{"compound": "Al4GaN3O3", "space_group": "Pmm2", "method": "MS0", "volume [Å³ per atom]": 11.5}
{"compound": "vanadium tantalum boride (VTa2B2)", "space_group": "P4/mbm", "method": "DFT-PBEsol", "remark": "without LO-TO splitting", "highest Γ-point phonon frequency [cm⁻¹]": 688}
{"compound": "magnesium cadmium zinc sulfide (MgCdZn2S4)", "space_group": "I-4", "method": "mBEEF", "formation enthalpy [eV per atom]": -1.04}
{"compound": "CdAl4N4Te", "space_group": "R3m", "method": "LAK", "near-Fermi-level density of states (DOS, window half-width ≈ 0.2 eV) [states/eV per atom]": 0.122}
{"compound": "tin germanide (Sn3Ge2)", "space_group": "Imm2", "system": "at a pressure of 0.5 GPa", "method": "DFT-r2SCAN", "lowest Γ-point phonon frequency excluding acoustic modes (imaginary reported as negative) [cm⁻¹]": 38.22}
{"compound": "PdCu", "space_group": "R-3m", "method": "AM05", "near-Fermi-level density of states (DOS, window half-width ≈ 0.4 eV) [states/eV per atom]": 1.129}
{"compound": "iridium palladium oxide (IrPdO4)", "space_group": "Cmmm", "system": "under biaxial strain of +2.25% in the (001) plane", "method": "DFT-HSE06", "volume [Å³ per atom]": 10.8}
{"compound": "Zn4SSe3", "space_group": "Cm", "system": "under biaxial strain of -1.5% in the (001) plane", "method": "DFT-PBEsol", "lowest Γ-point phonon frequency excluding acoustic modes (imaginary reported as negative) [cm⁻¹]": 52.22, "relative permittivity ε_r (electronic contribution, averaged over directions)": 7.074, "direction-averaged n(0)": 2.660}